| Crystal | Space group | Case | Method | Remark | Result | experiment |
|---|---|---|---|---|---|---|
| SiO2 (silica) | Cc, No. 9 | - | PBE+D3(BJ) | doubtful | harmonic average of the effective mass of holes over crystal directions 2.532 m_e | - |
| Ba5P4 (barium phosphide) | Pnma, No. 62 | uniaxially strained by -0.8% along [001] | DFT (PBEsol) | - | harmonic average of the effective mass of holes over crystal directions 0.644 m_e; ΔE vs. the undeformed cell 0.377 meV/atom; axial stress under uniaxial loading (tensile positive) -0.462 GPa | - |
| ZnSnO3 (zinc metastannate) | R32, No. 155 | - | r²SCAN+rVV10 | - | harmonic average of the effective mass of holes over crystal directions 1.645 m_e | - |
| ZrNCl (zirconium nitride chloride) | R-3m, No. 166 | -3% biaxial strain parallel to (0001) | r2SCAN meta-GGA | - | harmonic average of the effective mass of holes over crystal directions 0.815 m_e | - |
| ordered Sn0.5Si0.5O2 | C2, No. 5 | - | MS2 | doubtful | harmonic average of the effective mass of holes over crystal directions 7.247 m_e | - |
| spinel CdY2Se4 | Fd-3m | +1.5% shear strain between [110] and [001] | GLLB-SC | - | harmonic average of the effective mass of holes over crystal directions 0.471 m_e | - |
| zinc blende cadmium sulfide | - | -0.75% biaxial strain parallel to (110) | DFT (PBE) | - | harmonic average of the effective mass of holes over crystal directions 0.299 m_e | unstrained CdS (wurtzite, zincblende): hole mass 0.8 m_e (300 K) |
| ordered MoS1.5Se0.5 | P-3m1, No. 164 | +1% biaxial strain parallel to (0001) | GFN1-xTB (tight binding) | doubtful: it relaxed to a cell whose proportions differ from the given one's by over 8% | harmonic average of the effective mass of holes over crystal directions 1.098 m_e; ΔE vs. the undeformed cell 2.017 meV/atom; mean biaxial stress (tension positive) 1.718 GPa | - |
| 3C-silicon carbide | - | uniaxially strained by +1.5% along [110] | WC | - | harmonic average of the effective mass of holes over crystal directions 0.485 m_e | unstrained SiC (3C, F-43m): hole mass 0.45 m_e |
| InGaSe2 | - | sheet, +0.75% biaxial strain in its plane | DFT (PBE) | - | harmonic average of the effective mass of holes over crystal directions 3.157 m_e; ΔE vs. the undeformed cell 0.656 meV/atom; mean in-plane 2D stress (positive = tensile) 0.531 N/m | - |
| Y2GeSiO7 | Cm, No. 8 | uniaxially strained by +1.5% along [001] | DFT (PBE) | doubtful | harmonic average of the effective mass of holes over crystal directions 3.734 m_e | - |
| Pb3Ta2O8 | C2 | - | mBJ | - | harmonic average of the effective mass of holes over crystal directions 1.570 m_e | - |